Simulation summary

r²SCAN run on magnesium-containing [1-10] symmetric tilt boundary Σ11(113) in bcc molybdenum, solute in place of Mo, solute density per area 3.04 nm⁻² finished: minimum Mg-Mo distance = 2.79 Å, Bader-analysis charge state of the magnesium solute (negative = electrons gained) = 1.57 e, grain boundary expansion relative to the clean boundary, measured along the boundary normal = 0.09 Å